Computed values

Within r2SCAN+rVV10, rhombohedral Sb2Te3 (R-3m) (tetradymite structure, uniaxial tension along [2-1-10], other stresses relaxed) (remark: past the first instability in r2SCAN+rVV10) is found to have a min. Sb-Te distance at max. stress (neighbors defined at zero strain) of 2.96 Å and a d_max(Sb–Te) at peak stress over pairs that are neighbors at zero strain of 3.35 Å.